First-principles data

cubic intermetallic La₂Rh₃Bi₂ [I2₁3, No. 199] by r2SCAN meta-GGA => formation energy -0.78 eV per atom
Rh3GaAl2 [P4/mmm] by r2SCAN meta-GGA => reflectance (450 nm) 44 %, reflectance (550 nm) 42 %, reflectance (633 nm) 46 %, reflectance (650 nm) 46 %
orthorhombic intermetallic HfCoIr [Imma, No. 74] by r2SCAN meta-GGA => elastic constant (C44) 86.2 GPa, elastic constant (C55) 135 GPa, elastic constant (C66) 71.4 GPa
Y3Ir2Zn9 [Immm] by r2SCAN meta-GGA (remark: metallic, and in good metals electrons carry most of the heat) => bulk over shear modulus 2.51, longitudinal sound speed 4.26 km/s, transverse sound speed 2.18 km/s, mean sound speed 2.44 km/s, Debye temperature 281 K, minimum lattice thermal conductivity 0.72 W/(m K)